Formula; Symmetry; System; Theory; Remark; Result
Ga3Al4P2As5; Cm; -1% equibiaxial strain in (010); GGA-PBEsol; -; "hole mass (harmonic mean over directions) 0.222 m_e; energy relative to the unstrained cell 2.282 meV/atom; mean in-plane stress, positive in tension -1.601 GPa"
YInAl2N4; P4/mmm; -; GGA-PBEsol; doubtful; hole mass (harmonic mean over directions) 0.713 m_e
Sn2GeSi3N8; Pm; -; GGA-PBEsol; doubtful; hole mass (harmonic mean over directions) 1.796 m_e
hexagonal boron nitride; -; -; r²SCAN+rVV10; doubtful; hole mass (harmonic mean over directions) 1.010 m_e
B2NP; P3m1; -; GGA-PBE; -; "hole mass (harmonic mean over directions) 0.326 m_e; shear modulus (Hill average) 184.1 GPa; Young's modulus (Hill average) 429.1 GPa; elastic constant C11 441.8 GPa; elastic constant C12 95.40 GPa"
TiSn2S6; P-3m1; -; PBE+D3(BJ); -; hole mass (harmonic mean over directions) 0.907 m_e
BaSnHf2O6; Pmm2; -; RPBE; doubtful; hole mass (harmonic mean over directions) 2.346 m_e
SnGe2N4; Imma; -; GGA-PBEsol; -; "hole mass (harmonic mean over directions) 0.677 m_e; shear modulus (Hill average) 138.3 GPa; Young's modulus (Hill average) 338.9 GPa; Poisson's ratio (Hill average) 0.226; Vickers hardness (empirical estimate) 20.88 GPa"